At the r2SCAN level, RhSnF6 (rhodium tin fluoride) [No. 2] shows a depth of the other spin channel's band edge below the valence band maximum of 0.26 eV and a spin splitting between the conduction band edges of 0.48 eV.
According to r2SCAN, Hf3Ni2CuZn3 [P-62m] has a V_zz(Zn) of -2.90 ×10²¹ V/m², an asymmetry parameter η of the Zn EFG tensor of 0.59, a magnitude of the Zn quadrupole coupling constant of 8.54 MHz and a highest-frequency Zn NQR line of 2.42 MHz.
According to r²SCAN with spin–orbit coupling, NbO2F [No. 46] has a r2SCAN band gap with spin-orbit coupling of 2.72 eV. When NbO2F (ReO3 type, Pm-3m) is measured, the optical gap is 3.1 eV (diffuse reflectance).
At the r2SCAN level, YIrC (yttrium iridium carbide) [No. 131] shows a R at λ = 450 nm of 44 %, a R at λ = 550 nm of 51 %, a R at λ = 633 nm of 50 % and a R at λ = 650 nm of 51 %.
According to r²SCAN+rVV10, SrLa3Se4 (strontium lanthanum selenide) [No. 65] has an interband ε_2 averaged over 800–2500 nm of 4.8.
At the r2SCAN level, Li2Pd3P (lithium palladium phosphide) [No. 166] shows a R at λ = 450 nm of 45 %, a R at λ = 550 nm of 47 %, a R at λ = 633 nm of 40 % and a R at λ = 650 nm of 40 %.
According to r2SCAN, the Hf-Zr-Ti-Al compound HfZrTiAl [No. 119] has a shear modulus μ of 52.1 GPa, a Young's modulus E of 132 GPa, a ν of 0.27, a volumetric mass density of 7.35 g/cm3, a B of 94.4 GPa and a universal anisotropy index A^U of 1.9.
At the r2SCAN level, LiCd4Ge5O14(OH) [No. 2] shows a magnitude of the H quadrupole coupling constant of 0.109 MHz and a highest-frequency H NQR line of 0.088 MHz.
At the r2SCAN level, the Zr-Ni-Cu compound Zr2Ni9Cu [No. 123] shows a 4d orbital population per Zr atom (occupied states) of 3.3, a centroid of the occupied Zr 4d PDOS (E_F = 0) of -3.11 eV, a 3d orbital population per Ni atom (occupied states) of 8.9, a centroid of the occupied Ni 3d PDOS (E_F = 0) of -1.94 eV, a 3d orbital population per Cu atom (occupied states) of 9.8 and a centroid of the occupied Cu 3d PDOS (E_F = 0) of -2.71 eV.
At the r2SCAN level, the Ta-V-Rh compound TaVRh2 [No. 123] shows an interband ε_2 at 3 eV of 24 and an interband ε_2 at 5 eV of 13.
According to r²SCAN+U shifted to the HSE06 gap, Na2UF6 (sodium uranium fluoride) [No. 147] has a n(0) of 1.53, an optical dielectric constant of 2.34, a refractive index at 589 nm of 1.54, a long-wavelength birefringence of 0.019, a birefringence Δn at 589 nm of 0.021 and an Abbe number V_d of 68.
According to r²SCAN+rVV10, BaAg6Bi2 [P4/mmm] has a 6p orbital population per Bi atom (occupied states) of 4.1 and a centroid of the occupied Bi 6p PDOS (E_F = 0) of -2.51 eV.
At the r2SCAN level, the Sr-Rh-Ir-Ga compound SrRhIr2Ga4 [No. 166] shows a 4d orbital population per Rh atom (occupied states) of 8.4, a centroid of the occupied Rh 4d PDOS (E_F = 0) of -3.06 eV, a 5d orbital population per Ir atom (occupied states) of 8.1, a centroid of the occupied Ir 5d PDOS (E_F = 0) of -2.87 eV, a 4s orbital population per Ga atom (occupied states) of 1.1 and a centroid of the occupied Ga 4s PDOS (E_F = 0) of -7.12 eV.
According to r2SCAN, the Eu-Cd-Sn compound EuCdSn [No. 186] has an atomic volume of 27.7 Å³/atom.
According to r2SCAN, the Y-Cu-Zn compound Y2Cu4Zn5 [No. 71] has a R at λ = 450 nm of 51 %, a R at λ = 550 nm of 67 %, a R at λ = 633 nm of 70 % and a R at λ = 650 nm of 70 %.
According to r2SCAN, Zr5Ge3 (zirconium germanide) [No. 193] has a mean atoms-in-molecules (AIM) basin volume for Zr of 17.0 Å^3 and a mean atoms-in-molecules (AIM) basin volume for Ge of 24.7 Å^3.
According to r²SCAN+U, YFePoO6 [No. 163] has a magnitude of the Fe spin magnetic moment with spin-orbit coupling of 4.02 μB.
According to r2SCAN, Ti5Si4 (titanium silicide) [No. 92] has a D(E_F) of 0.60 per eV per atom.
At the r2SCAN level, LaZnAsO [No. 166] shows a V_zz(La) of -0.48 ×10²¹ V/m², an asymmetry parameter η of the La EFG tensor of 0.00, a magnitude of the La quadrupole coupling constant of 2.41 MHz, a highest-frequency La NQR line of 0.516 MHz, a V_zz(Zn) of 2.28 ×10²¹ V/m² and an asymmetry parameter η of the Zn EFG tensor of 0.00.
According to r2SCAN, the Mg-Ga-Al compound Mg3Ga9Al2 [No. 71] has a theoretical electronic band gap of 0.00 eV.
According to r²SCAN+rVV10, AuSiTe [No. 62] has a mean atoms-in-molecules (AIM) basin volume for Au of 26.3 Å^3, a mean atoms-in-molecules (AIM) basin volume for Si of 14.2 Å^3 and a mean atoms-in-molecules (AIM) basin volume for Te of 37.3 Å^3.
At the r2SCAN level, the La-Pt-Au compound La3PtAu3 [No. 12] shows a 5d orbital population per Au atom (occupied states) of 9.6 and a centroid of the occupied Au 5d PDOS (E_F = 0) of -4.95 eV.
According to r²SCAN+U, K3PuO4 (potassium plutonium oxide) [No. 65] has a formation energy per atom of -2.36 eV/atom.
According to r2SCAN, the Ca-Au-Ga compound CaAu4Ga4 [No. 137] has a V_zz(Ca) of -2.37 ×10²¹ V/m², an asymmetry parameter η of the Ca EFG tensor of 0.00, a magnitude of the Ca quadrupole coupling constant of 2.34 MHz, a highest-frequency Ca NQR line of 0.501 MHz, a V_zz(Ga) of 2.50 ×10²¹ V/m² and an asymmetry parameter η of the Ga EFG tensor of 0.70.